| Formula | System | Functional | Remark | Ionization potential (IP) [eV] |
|---|---|---|---|---|
| Sc2MgSe4 | 2D slab | DFT-PBEsol | - | 5.6 |
| CdTeMoO6 | 2D slab | DFT-r2SCAN | - | 8.3 |
| KI | 2D slab | DFT-PBE | - | 5.8 |
| GeSb2STe3 | sheet, +1.6% uniaxial strain along a shortest lattice vector, other dimensions held | DFT-PBEsol | doubtful | 4.5 |
| GaInSe2 | 2D slab | LAK | doubtful | 6.2 |
| HfPtSSe3 | sheet, +3% biaxial strain in its plane | HSE06@PBE | doubtful | 6.1 |
| WS2 | 2D slab | rSCAN | - | 6.0 |
| Sn3S4Se2 | 2D slab | PBE0@PBE | doubtful | 7.0 |
| V2O5 | 2D slab, uniaxially strained by -1.5% along a shortest lattice vector | DFT-PBE | - | 8.8 |
| AuBr | sheet, +1.5% uniaxial strain in its plane, at right angles to a shortest lattice vector | TPSS | - | 5.4 |
| SbInSeTe2 | 2D slab | DFT-PBE | doubtful | 4.9 |
| SnGeSeTe | 2D slab | HSE06@PBE | doubtful | 4.3 |
| HfNI | sheet, -2% biaxial strain in its plane | HSEsol | - | 5.3 |
| Pb2SSe | sheet, +2% uniaxial strain in its plane, at right angles to a shortest lattice vector, other dimensions held | HSE06@PBE | doubtful | 4.8 |
| GaInS2 | 2D slab, both in-plane lattice constants changed by -1.5% | DFT-PBEsol | doubtful | 6.6 |
| MoSeTe | sheet | HSE06@PBE | doubtful | 5.6 |